{"formula": "(010)-oriented AgAlS2 surface", "sg": "Pna2_1, #33", "case": "15.7 Å slab", "experiment": "bulk AgAlS2 (chalcopyrite, I-42d): band gap 3.13 eV", "xc": "PBEsol", "theoretical band gap [eV]": 2.03}
{"formula": "LaRuPdSi2", "sg": "I-4m2, #119", "case": "Y-for-La substitution, site fraction 1/9", "xc": "PBEsol", "density of states within about 0.4 eV of the Fermi level [states/eV per atom]": 0.532}
{"formula": "WMoRh2", "sg": "Pmm2", "case": "neutral Rh vacancy (site 2 of 2), 32-atom cell", "xc": "r2SCAN", "mean outward shift of the defect site's first shell of neighbours [Å]": -0.024, "largest shift of a host atom [Å]": 0.049}
{"formula": "(010)-oriented AgTeI surface", "sg": "C2/m, #12", "case": "4.2 Å slab", "xc": "PBEsol", "electron affinity [eV]": 4.93}
{"formula": "Y25Sb5Se18Cl2", "sg": "P1, #1", "case": "long dopant–dopant distance", "xc": "r2SCAN", "density of states within about 0.4 eV of the Fermi level [states/eV per atom]": 0.473}
{"formula": "Ti2Ni", "sg": "Fd-3m, #227", "case": "In-for-Ti substitution (6-fold site), site fraction 1/16", "xc": "rMS-RPBEl", "density of states within about 0.4 eV of the Fermi level [states/eV per atom]": 1.217}
{"formula": "ordered SnS1.25Te0.75", "sg": "P3m1, #156", "case": "neutral S vacancy defect (site 3 of 5), 36-atom host supercell, chemical potentials taken from the elemental phases", "xc": "HSE06+D3(BJ)", "remark": "doubtful: it includes the strain energy of another functional's geometry", "formation energy [eV]": 2.98}
{"formula": "TaNb3Pd8", "sg": "Immm", "xc": "PET-OMAD-S (machine-learned potential)", "volume [Å³ per atom]": 15.5}
{"formula": "CaLa2ZrO6", "sg": "R-3", "xc": "r2SCAN", "theoretical smallest direct gap [eV]": 4.798}
{"formula": "SrNiCu2", "sg": "R3m, #160", "xc": "PET-OMat-S (machine-learned potential)", "formation energy [eV per atom]": -0.07}
{"formula": "Ta5Mo", "sg": "Cmmm, #65", "xc": "PBEsol", "density of states within about 0.2 eV of the Fermi level [states/eV per atom]": 1.109, "shear modulus (Hill average) [GPa]": 65.97, "Young's modulus (Hill average) [GPa]": 179.8, "Poisson's ratio (Hill average)": 0.363, "longitudinal speed of sound in a polycrystal [km/s]": 4.362, "transverse speed of sound in a polycrystal [km/s]": 2.025}
{"formula": "(111)-oriented Cu2P surface", "sg": "Fm-3m, #225", "case": "9.4 Å slab", "xc": "r2SCAN+D3(BJ)", "density of states within about 0.2 eV of the Fermi level [states/eV per atom]": 0.518}
{"formula": "BeCu2Cl4", "sg": "I-42m", "xc": "r2SCAN", "elastic constant C33 [GPa]": 52.81, "elastic constant C44 [GPa]": 18.22, "Poisson's ratio (Hill average)": 0.339, "longitudinal speed of sound in a polycrystal [km/s]": 3.838, "transverse speed of sound in a polycrystal [km/s]": 1.895, "elastic Debye temperature [K]": 233.4}
{"formula": "InAl4AsSb3P", "sg": "Cm, #8", "xc": "r2SCAN", "hole mass (harmonic mean over directions) [m_e]": 0.298, "energy of mixing from InAl4AsSb4 and InAl4AsP4 in the Imm2 structure [meV/atom]": 32.07}
{"formula": "Ti6CoCu5", "sg": "Cmm2, #35", "xc": "LDA", "density of states within about 0.4 eV of the Fermi level [states/eV per atom]": 0.764}
{"formula": "NbNiCuAl", "sg": "F-43m", "case": "neutral Ni vacancy, 32-atom cell", "xc": "r2SCAN", "mean outward shift of the defect site's first shell of neighbours [Å]": -0.071, "largest shift of a host atom [Å]": 0.142}
{"formula": "Hf2GeN", "sg": "P63/mmc", "case": "(11-20) surface, 6.4 Å film", "xc": "HSE06", "remark": "doubtful", "density of states within about 0.2 eV of the Fermi level [states/eV per atom]": 0.454}
{"formula": "ordered PbSe0.25Te0.75", "sg": "Pm, #6", "case": "Sb-for-Pb substitution (site 3 of 4), site fraction 1/16", "xc": "HSE06", "theoretical widest gap near the Fermi level [eV]": 0.523, "theoretical gap between filled and empty levels [eV]": 0.000}
{"formula": "Ca2ScAg3", "sg": "P4/mmm, #123", "case": "neutral native Sc interstitial, 24-atom host supercell, chemical potentials taken from the elemental phases", "xc": "PET-OMAD-S (machine-learned potential)", "formation energy [eV]": 2.92}
{"formula": "WMo3Se4Te4", "case": "neutral Mo-on-Se antisite defect (site 3 of 4) in a sheet, 72-atom simulation cell", "xc": "HSEsol", "remark": "doubtful", "theoretical widest gap near the Fermi level [eV]": 1.136, "theoretical gap between filled and empty levels [eV]": 1.136}
{"formula": "(110)-oriented Ti3Se surface", "sg": "I-4, #82", "case": "14.2 Å slab", "xc": "PBEsol", "density of states within about 0.2 eV of the Fermi level [states/eV per atom]": 1.042}
{"formula": "Cs2SbSnH", "sg": "P-1, #2", "case": "Si-for-Sb substitution, site fraction 1/6", "xc": "PBE0", "remark": "doubtful", "theoretical widest gap near the Fermi level [eV]": 1.357, "theoretical gap between filled and empty levels [eV]": 1.357}
{"formula": "(100)-oriented Ba2TaAs3 surface", "sg": "Cmcm, #63", "case": "12.8 Å slab", "xc": "HISS", "theoretical band gap [eV]": 0.00}
{"formula": "Ni2InTe", "sg": "Pbcm", "xc": "LDA", "density of states within about 0.4 eV of the Fermi level [states/eV per atom]": 0.616}
{"formula": "(110)-oriented L10 TaIr surface", "case": "8.1 Å slab", "xc": "r2SCAN+SOC", "theoretical band gap [eV]": 0.00}
{"formula": "MnFe3", "sg": "P6_3/mmc, #194", "xc": "HSE06", "density of states within about 0.2 eV of the Fermi level [states/eV per atom]": 0.416, "spin polarisation near the Fermi level [%]": -43.31, "largest spin moment on one atom [μB]": 4.031}
{"formula": "(100)-oriented KAu3Sn3 surface", "sg": "Pmmn, #59", "case": "9.3 Å slab", "xc": "PBEsol", "work function [eV]": 3.92}
{"formula": "Cd5Zn3S3Se5", "sg": "P3m1", "case": "As substituting for S (site 1 of 3), 1 in 9", "xc": "r2SCAN", "substitution energy [eV]": 2.25}
{"formula": "Be3Nb", "sg": "R-3m", "case": "W substituting for Nb (16-fold site), 1 in 12", "xc": "r2SCAN", "substitution energy [eV]": -0.15}
{"formula": "RhPtNi2Ge2", "sg": "P4mm", "xc": "PBEsol", "density of states within about 0.4 eV of the Fermi level [states/eV per atom]": 0.505}
{"formula": "(100)-oriented IrB surface", "sg": "P4/nmm, #129", "case": "4.3 Å slab", "xc": "r2SCAN", "work function [eV]": 5.15}
{"formula": "Li2H6SO3", "sg": "Amm2", "xc": "RPA@r2SCAN", "formation energy [eV per atom]": -1.12}